{"formula": "Ge-I", "case": "bismuth-carbon pair (Bi_Ge–C_Ge), at the measured lattice, charge +1, atom: Bi with 1 C at 2.39 Å and 3 Ge at 2.73 Å, part of the defect", "xc": "r2SCAN", "ground-state Bader charge of Bi [e]": 0.33}
{"formula": "TaN", "sg": "P-6m2, hexagonal", "case": "vacancy-mediated bismuth diffusion, on the Ta sublattice, in a pair with one Ta vacancy", "xc": "r2SCAN", "remark": "a structure wasn't relaxed in its final electronic state", "Q_B(Bi, TS) from Bader charge analysis [e]": 0.99, "magnetic moment of Bi at the transition state [Bohr magnetons]": 0.01, "relaxation volume at the saddle point [Å³]": 7.6, "shortest Bi-N interatomic distance at the saddle point [angstrom]": 2.30, "shortest Bi-Ta interatomic distance at the saddle point [angstrom]": 2.82}
{"formula": "single Bi impurity in porous organosilicate glass (SiCOH) with methyl groups numbering two-thirds of the Si atoms", "case": "defect charge 0, ensemble average over cells", "xc": "r2SCAN", "remark": "the glass is a bond-switching model", "Bader charge of Bi at the transition state of migration [e]": 0.07, "transition-state total magnetic moment for migration [Bohr magnetons]": 3, "distance from Bi to its nearest atom at the transition state of migration [angstrom]": 3.10, "E_strain(TS) of the amorphous host, migration [eV]": 0.08}
{"formula": "Ni2Si", "sg": "Pnma, orthorhombic", "case": "substitutional bismuth impurity at the silicon site", "xc": "r2SCAN", "Bi Bader charge [e]": 0.29, "atomic magnetic moment of bismuth [Bohr magnetons]": 0, "relaxation volume [Å³]": 14.7, "shortest bismuth-nickel distance [angstrom]": 2.47, "shortest bismuth-silicon distance [angstrom]": 3.15}